Calculated properties

| formula | symmetry | case | functional | remark | result |
|---|---|---|---|---|---|
| amorphous indium zinc oxide with an atomic In:Zn ratio of 1:1 | - | O atom (of a hydroxyl; neighbours In at 2.24 Å (which has 5 O), In at 2.31 Å (5 O), In at 2.52 Å (6 O); H at 0.971 Å; 0.97 Å from the defect) at interstitial H (charge -1; as a hydroxyl; nearest metals In at 2.7 Å, In at 2.7 Å, In at 2.9 Å, In at 3.1 Å and Zn at 3.1 Å) | r2SCAN meta-GGA | such values missed their lab check; a learned potential made the glass; it may ionize in a larger cell; metals trap two of the electrons, and in HSE06 such forms are almost never as stable as charge +1; includes a lasting rearrangement of the glass | ¹⁷O quadrupolar coupling constant C_Q -5.78 MHz; electric-field-gradient (EFG) asymmetry η 0.62 |
| CdTe | F-43m | Ag on Cd's site at the intrinsic stacking fault on (111), charge -1 | HSE06 on r2SCAN geometries | not checked against measurements | dopant segregation energy at the site closest to the fault plane, taken from the side of the polar fault with the lower dopant energy, negative values meaning segregation is favored 0.019 eV; dopant segregation energy at the most favorable site near the fault, taken from the side of the polar fault with the lower dopant energy, negative values meaning segregation is favored 0.006 eV |
| CoH(PF3)4(ads) on CoSi2(111) with Si termination | - | - | detailed balance with unit sticking on rev-vdW-DF2 | this method missed its lab check on binding energies | log10(k_des/s⁻¹) at 200 °C 12.4; log10(k_des/s⁻¹) at 300 °C 13.2; log10(k_des/s⁻¹) at 400 °C 13.8 |
| adsorbed Al cluster of size n = 2 on Al(111) | - | lowest in energy among the flat-lying isomers | r2SCAN+rVV10 | - | d_min(Al-Al) in the cluster 2.64 Å; shortest distance to a surface Al atom 2.62 Å; cluster net spin magnetic moment from Hirshfeld analysis 0.0 μ_B; E_adh (vs. isolated cluster at its as-adsorbed geometry, positive if bound) 4.51 eV |
| tetragonal polymorph of ZrO2 (P42/nmc) with cerium replacing 6.25% of the host cations | - | polar-phase (001) in-plane lattice, ε_∥ = -1%, this phase in its lowest-energy epitaxial orientation, single quasirandom Zr30Ce2O64 supercell | DFT-LDA | not checked against measurements | one third of the trace of the optical dielectric tensor 5.73 |
| thermal PtSi ALD on PtSi(011) (Si termination, b < a < c) with PtCl2(CO)2 as the precursor and SiCl4 followed by H2 as co-reactants | - | doses: 10 Pa for 2 s then 100 Pa for 10 s then 100 Pa for 10 s, with 5 s purges | a mean-field microkinetic model on optB88-vdW//rev-vdW-DF2 (worse than guessing on published processes) | this model missed its lab check; growth from the precursor alone may be false; the model has no sink for the precursor's carbon, so any that stays limits growth; some by-products' volatility is assumed; saturation is unsure, as dense layers rebuild the surface; self-limited growth, off the film's composition; not yet steady | net growth per cycle (GPC) of Pt at 400 °C 0.16 atoms/nm²; net growth per cycle (GPC) of Si at 400 °C 0.00 atoms/nm² |
| RuAl(110) (clean surface) | - | O atom (bonded to H and C, and to Ru of the surface) of intact adsorbed iPrOH, θ = 1.00 nm⁻² | r2SCAN ΔSCF on r2SCAN+rVV10 geometries | not checked against measurements | core-level O 1s binding-energy shift (relative to O bonded to H and C in gaseous iPrOH, after adding the adsorbate-free surface's work function) -0.65 eV; initial-state part of the O 1s shift (relative to O bonded to H and C in gaseous iPrOH, after adding the adsorbate-free surface's work function) 2.30 eV; final-state (screening) part of the O 1s shift (relative to O bonded to H and C in gaseous iPrOH, after adding the adsorbate-free surface's work function) -2.95 eV |
| cubic In2O3 | - | defect pair of a F-for-O substitution and the F interstitial (F_O–F_i), charge +1, spin 1/2, about C1 symmetry, nucleus: O with 4 In at 2.09 to 2.45 Å and 1 F at 2.39 Å, with the most spin | PBEsol on HSE06 geometries | - | ¹⁷O A_iso -15.1 MHz; electron–nuclear dipolar coupling constant T for ¹⁷O (A∥ = A_iso + 2T) -54.7 MHz; quadrupolar coupling constant χ of oxygen-17 -5.41 MHz; N↑ − N↓ in the atom's Voronoi cell 0.352 electrons |
| oxygen vacancy near the a-Hf0.5Zr0.5O2/a-SiO2 interface | - | d = 2.7 Å from interface 1 into a-Hf0.5Zr0.5O2, first shell 2 Hf / 1 Zr | HSE06 hybrid DFT | one site in one model; a metastable level; the glass itself may hold the carrier; includes a wider rearrangement of the stack; not converged with the cell's size; a lower structure may be missing; this method missed its lab check | ε(+2/+1) − E_VBM, a-Hf0.5Zr0.5O2 4.73 eV; CTL (+2/+1) depth below the a-Hf0.5Zr0.5O2 CBM 0.58 eV; ε(+2/+1) − E_VBM, a-SiO2 5.47 eV; CTL (+2/+1) depth below the a-SiO2 CBM 2.01 eV |
| HfCl4 on β-Si3N4(0001) with 6.0 Cl and 6.0 NH per nm² | - | coverage 0.67 × 10¹⁴ cm⁻², molecular state | r2SCAN+rVV10 | not checked against measurements | adsorption energy (negative if bound) -0.33 eV |
| SiHF3* on Ir(111) | - | - | detailed balance with unit sticking on rev-vdW-DF2 | this method missed its lab check on binding energies | log10(k_des/s⁻¹) at 200 °C 13.3; log10(k_des/s⁻¹) at 300 °C 13.5; log10(k_des/s⁻¹) at 400 °C 13.6 |
| TiN(100) (clean surface) | - | C atom (bonded to 2 H and 2 C; one of 2 alike) of intact adsorbed BuSH, θ = 0.86 nm⁻² | PBEsol ΔSCF on r2SCAN+rVV10 geometries | its lab check passed, but had no case like this; the hole is probably overscreened in this small cell | binding energy of the C 1s photoemission line (zero at the Fermi level, calibrated using one measured line) 286.38 eV |
| the aqueous half-reaction [CeCl(H2O)7]³⁺ + e⁻ ⇌ [CeCl(H2O)7]²⁺ | - | - | ωB97M-V/SMD//B3LYP-D4 with no outer waters and a literature proton hydration energy | this method missed its lab check; the method's mean absolute error on like measurements is 0.49 V | standard reduction potential vs. SHE 2.68 V |
| organosilicate glass (SiCOH) with two methyl groups to three Si (modelled as Si27C18O45H54) | - | one CH4 molecule, at one cell's bottleneck, centred 1.69 Å from the nearest atom of the undisturbed glass, closest contact H to H 2.03 Å, at the transition state | r2SCAN+rVV10 | the glass is a bond-switching model | harmonic vibrational frequency of the guest's highest mode with the glass atoms frozen 3200 cm^-1; 2nd largest harmonic wavenumber of the guest species with the host immobilized 3150 cm^-1; 3rd highest harmonic vibrational wavenumber of the guest in the rigid glass 3130 cm^-1; 4th highest harmonic eigenfrequency of the guest with the glass immobilised 3030 cm^-1; 5th highest harmonic eigenfrequency of the guest with the glass immobilised 1550 cm^-1; 6th highest harmonic eigenfrequency of the guest with the glass immobilised 1550 cm^-1 |
| substrate-free HfO2 film 8 cation layers thick, cut parallel to the (111) plane of the cubic Fm-3m crystal | - | clean surface, symmetry-constrained | LDA on r2SCAN+rVV10 geometries | not checked against measurements | bulk energy of the parent phase with respect to monoclinic P21/c bulk 166.0 meV per cation |
| Si-I | - | Mn diffusing interstitially, path: the lowest for long-range travel, charge +1 | HSE06 hybrid DFT | - | migration barrier 0.61 eV |
| Si4O5N2 (amorphous) | - | reaction Si-N + HF → Si-F + H-N of one molecule with one Si-N bond, attack at the Si of one SiN3O1 unit, 1.62 Å bond picked for low saddle-point energy, leaving N shared by 2 Si with a bridging angle of 142° | transition-state theory on r2SCAN+rVV10 | not checked against measurements; a learned potential made the glass; the highest of 3 saddles; rough, as the saddle's unstable mode wasn't resolved; the attacked bond doesn't fully break; a higher saddle may lie on the way; no tunnelling or back reaction | lg A at 25 °C (prefactor A in s⁻¹, incl. ZPVE contribution) 13.3; log10 of the rate constant in s⁻¹ from the pre-reaction complex at 400 °C 10.2; log10(r/s⁻¹) for the per-bond rate r at 400 °C and an equilibrium gas pressure of 1 bar 7.4; lg A at 400 °C (prefactor A in s⁻¹, incl. ZPVE contribution) 12.5; log10 of the rate constant in s⁻¹ from the pre-reaction complex at 900 °C 10.9; log10(r/s⁻¹) for the per-bond rate r at 900 °C and an equilibrium gas pressure of 1 bar 6.5 |
| gaseous [In(NHMe)3]2 | - | - | PBE0-D3(BJ) | - | dipole moment μ 0.64 D; HOMO level -5.83 eV; calculated ΔE_HOMO-LUMO 5.15 eV; ZPVE 849.8 kJ/mol; S⦵(298 K) 707 J/(mol K); harmonic frequency of the strongest IR band 2952 cm^-1 |
| the gas-phase dissociative electron attachment e⁻ + TaCl2(OEt) → TaCl(OEt)⁻ + Cl | - | - | B2GP-PLYP-D3(BJ)//ωB97X-D3(BJ) | not checked against measurements; a ground state's spin is unsure | thermochemical onset at 0 K 3.93 eV |
| amorphous indium zinc oxide with an atomic In:Zn ratio of 1:2 | - | Zn atom (neighbours O at 1.90, 1.92 and 1.95 Å; H at 1.78 Å; nearest metal Zn at 2.76 Å; 1.78 Å from the defect) at interstitial H (charge 0; as H on metal; nearest metals Zn at 1.7 Å, Zn at 1.8 Å, In at 2.8 Å, Zn at 2.9 Å and Zn at 3.3 Å) | LAK on r2SCAN geometries | a learned potential made the glass; the structure isn't a minimum in HSE06; the isotropic part lacks core polarization; this form is never the stable one in HSE06 | ⁶⁷Zn Fermi contact coupling constant -28.8 MHz; zinc-67 principal hyperfine parameter A of smallest magnitude -17.4 MHz; intermediate-magnitude principal value of the ⁶⁷Zn hyperfine tensor -28.5 MHz; ⁶⁷Zn hyperfine tensor eigenvalue of greatest magnitude -40.5 MHz |
| clean Mo(110) surface | - | reaction SiH2(NEt2)2 → SiH(NEt2)2* + H* (SiH2(NEt2)2 = bis(diethylamino)silane) at a full inhibitor layer of aniline (bound by aniline → C6H6N* + ½ H2; 2.6 per nm²), less one molecule per cell,, surface cell area 1.54 nm², p = 10 Pa | transition-state theory on optB88-vdW//r2SCAN+rVV10 | not checked against measurements; with estimated vibrations | Arrhenius parameter E_a for the rate constant from the adsorbed state at 250 °C 0.22 eV; log10 of the first-order rate constant for reaction of the adsorbed species, in s⁻¹, at 250 °C 11.0; lg(k_rev/s⁻¹), T = 250 °C 10.2; log10 of the reactive sticking coefficient at 250 °C 0.0 |
| In-Ga-Zn oxide (amorphous, 5:1:3 metal atomic ratio) | - | Zn atom (bonded to 5 O; 3.06 Å from the defect) at interstitial H (charge -1; as H on metal; nearest metals In at 1.9 Å, In at 2.1 Å, Ga at 2.2 Å, Zn at 3.0 Å and Zn at 3.1 Å) | r2SCAN meta-GGA | not checked against measurements; a learned potential made the glass; usually not the lowest form at this charge; without the cell's charged background, about 0.2 eV higher per unit of positive charge; with the core hole its sign may differ | Zn 1s binding energy shift in the initial-state approximation, relative to the Zn mean in the pristine film 0.02 eV; initial-state Zn 1s core-level binding energy shift relative to the same atom in the defect-free structure 0.21 eV |
| gas-phase ion-pair formation e⁻ + Sn(NMe2) → Sn⁺ + NMe2⁻ + e⁻ | - | - | ωB97M-V//ωB97X-D3(BJ) | not checked against measurements | thermochemical onset at 0 K 9.04 eV |
| the aqueous cleavage of the Si-O bond of SiF3-OSiH3 (a cluster model of SiO2) by H2SO4 | - | 3 further explicit waters, etchant at 1 mol/L, its parts already together, associative path | r2SCAN-D4/SMD//B3LYP-D4 | this method missed its lab check | Gibbs free energy of the reactant complex relative to the separated reactants at 25 °C 33.2 kJ/mol; ΔG of the first intermediate (adduct) vs. separated reactants at 25 °C 39.3 kJ/mol; free energy of intermediate 2 (an adduct) with respect to the isolated reactants at 25 °C 58.2 kJ/mol; ΔG(TS3, Si–O cleavage) vs. separated reactants at 25 °C 62.9 kJ/mol; free energy of the product complex with respect to the isolated reactants at 25 °C 51.4 kJ/mol |
| interstitial hydrogen in amorphous indium gallium zinc oxide (In:Ga:Zn = 3:1:2) | - | 168-atom supercell, sample 5, E_F at the CBM, referenced to ½H2 | r2SCAN meta-GGA | a learned potential made the glass; not checked against measurements; the trap may ionise in a larger cell | formation energy E_f at the most favorable site for OH with two neighboring trapped electrons at charge -1 0.51 eV |
| wurtzite AlN doped with 41.7% Sc on the cation sites | - | (0001)-oriented film at +3% biaxial strain, single Al28Sc20N48 special quasirandom structure | r2SCAN+rVV10 | not checked against measurements | clamped static relative permittivity perpendicular to the c axis 10.26; c-axis static dielectric constant, strain-clamped 20.09 |
| gas-phase dissociative electron attachment e⁻ + Si(nBu)F2 → Si(nBu)F⁻ + F | - | - | PBE0-D3(BJ)//ωB97X-D3(BJ) | not checked against measurements | thermochemical onset at 0 K 4.66 eV |
| In-Ga-Zn oxide (amorphous, 1:3:2 metal atomic ratio) | - | Ga atom (neighbours O at 1.77, 1.80 and 1.81 Å; nearest metal Ga at 2.83 Å; 2.32 Å from the defect) at an O vacancy (charge +2; the missing O was bonded to 2 Ga and 1 Zn; nearest metals Ga at 2.3 Å, Zn at 2.7 Å, Ga at 3.2 Å, Ga at 3.4 Å and Zn at 3.5 Å) | r2SCAN ΔSCF | not checked against measurements; a learned potential made the glass; without the cell's charged background, about 0.2 eV higher per unit of positive charge | ΔBE(Ga 2p) relative to the Ga mean in the defect-free film 0.82 eV |
| MoOCl4_ads → MoOCl3_ads + Cl_ads on silicon-terminated tetragonal MoSi2(112) | - | - | rev-vdW-DF2 | this method puts whole depositions too far uphill; the surface itself rearranges | reaction energy relative to isolated adsorbed species, without coadsorbate interactions -1.36 eV |
| perovskite-structured SrTiO3 | - | (110) film at +2% biaxial strain, space group Cc, pseudocubic axes a ≤ b | DFT-LDA | not checked against measurements; the cell is polar, so this may be a frozen ferroelectric's response; its symmetry isn't settled; omits the quantum motion that keeps real SrTiO3 non-polar | ionic contribution to the polarization based on formal charges 16.1 μC/cm2 |
| hydroxylated alpha-Al2O3 (0001) carrying 15.3 × 10¹⁴ bridging OH/cm² | - | band of the bend of OH bonded to two Al (the 2nd highest in wavenumber of 3 such; 2 modes per cell) at the reacting site after the step O-H* + SiMe3(NMe2) → O-SiMe3* + HNMe2, in-plane cell area of 1.4 nm² | DFT (PBEsol) | such values missed their lab check in r2SCAN+rVV10; the product may have lower forms; less sure, as it couples to atoms that were held | harmonic band position averaged over modes with intensities as weights 803 cm^-1 |
| amorphous indium gallium oxide with an atomic In:Ga ratio of 1:2 | - | O atom (neighbours Ga at 1.89 Å (which has 4 O), Ga at 1.95 Å (3 O), In at 2.16 Å (5 O), In at 2.28 Å (7 O); 3.01 Å from the defect) at an O vacancy holding one H (charge 0; as H on metal; the missing O was bonded to 2 Ga; nearest metals Ga at 1.6 Å, Ga at 1.9 Å, Ga at 2.6 Å, In at 3.2 Å and Ga at 3.5 Å) | HSE06 on r2SCAN geometries | a learned potential made the glass; it may ionize in a larger cell; this form is never the stable one in HSE06 | s-channel spin population in the atom's projector augmented-wave sphere 0.008 electrons; p-orbital spin population in the atom's PAW sphere 0.030 electrons |